Calculated properties

Crystal; Space group; Case; Method; Specific surface energy [J/m2]
SrLaZnTaO6; P2_1, monoclinic; (012) face; r²SCAN; 1.27
SrTa2As2O9; R-3m, rhombohedral; (0001) face; r²SCAN; 0.03
La2Be2O5; C2/c; (101) surface; r²SCAN; 1.28
cerussite (lead carbonate); -; (102) face; r²SCAN; 0.28
Ni3In; P6_3/mmc, hexagonal; (10-10) face; r²SCAN+rVV10; 1.71
cubic perovskite SrNbO3; Pm-3m, cubic; (110) face; r²SCAN+rVV10; 1.69
Ca2Th3Hf5N10; C2/m, monoclinic; (100) face; r²SCAN; 1.28
K4Bi3SbO12; R3; (2-1-13) surface; r²SCAN; 0.82